Simulation summary

HSE06 gives a two-dimensional crystal of Bi₃SbSe₃Te₃ a computed largest gap near E_F of 1.231 eV and a computed energy of the lowest unoccupied state relative to the highest occupied state of 1.231 eV.

PBE+D3(BJ) gives InBP₂(112̄0) surface [#156] (3.7 Å film) an E_vac − E_VBM of 5.3 eV.

PBE predicts that MoHfN₂(112̄0) surface [#187] (3.6 Å film) has a computed band gap E_g of 0.0 eV.

HSE03 gives a neutral Al vacancy (site 2 of 2) in rhombohedral Al4C3 [R-3m] (28-atom cell) a computed largest gap near E_F of 2.059 eV and a computed energy of the lowest unoccupied state relative to the highest occupied state of 0.000 eV. Experiment gives undoped Al4C3 (R-3m) a band gap of 2.0 eV (approximate value).

optB88-vdW gives NaNCO [#8] an orientationally averaged effective hole mass (harmonic average) of 2.463 m₀.

PBEsol gives PdTiGe(101̄0) surface [#189] (13.2 Å film) a work function Φ of 4.4 eV.

PBEsol gives a neutral vacancy on the S sublattice in BiTlS₂ [#166] (28-atom cell) a mean radial displacement of the defect's first coordination shell (positive outward) of -0.077 Å and a maximum host-atom displacement of 0.155 Å.

PBEsol predicts that TaTiSi₄(110) surface [#22] (4.1 Å film) has a surface energy of 2.2 J/m².